DFT results

1. VSi<sub>4</sub>C<sub>5</sub> (space group R3m, #160): DFT-r2SCAN energy of formation -0.22 eV per atom
2. Ba2SrAl2As4 (space group C2/m): DFT-PBEsol lattice constant a 16.17 Å, lattice constant b 4.165 Å, lattice constant c 7.812 Å, density 4.825 g/cm³, mean distance to the nearest neighbour 2.711 Å, β of the conventional cell 110.5 °
3. Ti<sub>4</sub>IrRh<sub>3</sub>As<sub>4</sub> (space group P-43m, #215): DFT-r2SCAN volume 16.9 Å³ per atom
4. V<sub>3</sub>PtB<sub>4</sub> (space group Pmmm, #47): PBEsol+DMFT largest lasting moment of a d shell in the paramagnet 0.319 μB, largest instantaneous moment of a d shell 1.827 μB, mass enhancement of the quasiparticles 1.256